First-principles data

r²SCAN predicts that a (011̄2)-oriented surface of Zr₈Tc (space group R32) (remark: perhaps lowered by a distortion) has a γ_surf of 1.6 J m⁻².
r²SCAN gives a (101̄)-oriented surface of CsTlBa₂V₂O₈ (space group P2₁) a γ_surf of 0.4 J m⁻².
r2SCAN+rVV10 gives a (0001)-oriented surface of ordered Ge₀.₈Si₀.₂Te (space group R3m) (remark: may be polar) a γ_surf of 0.4 J m⁻².
r²SCAN predicts that a (101̄2)-oriented surface of Y₂Re₃Ru (space group P6₃/mmc) has a γ_surf of 2.3 J m⁻².
r²SCAN predicts that a (011̄1)-oriented surface of Cs₂TlIBr₂ (space group P3̄m1) has a γ_surf of 0.1 J m⁻².
r2SCAN+rVV10 predicts that a (112̄1)-oriented surface of ordered In₀.₂₅Al₀.₇₅Sb (space group P3m1) has a γ_surf of 0.7 J m⁻².
r²SCAN gives the (10-10) surface of beta-Si3N4 (space group P63/m) (remark: may be polar) a γ_surf of 2.6 J m⁻². In experiments on Si3N4 (phase not stated), the mean surface energy is 1.8 J/m² (powder, clean, not oxidised).
r²SCAN predicts that the (116) surface of Pd3PtZn4 (space group I4/mmm) has a γ_surf of 1.5 J m⁻².
r2SCAN+rVV10 gives a (111)-oriented surface of In₂Te (space group P4/nmm) a γ_surf of 0.4 J m⁻².
r²SCAN gives a (021)-oriented surface of Cu₂ZnGeTeS₃ (space group Cm) (remark: may be polar) a γ_surf of 0.5 J m⁻².
r2SCAN+U predicts that a (011̄2)-oriented surface of rhombohedral bismuth ferrite has a γ_surf of 0.7 J m⁻².
r2SCAN+rVV10 gives the (0001) surface of WMoSe2S2 (space group P-6m2) a γ_surf of 0.2 J m⁻².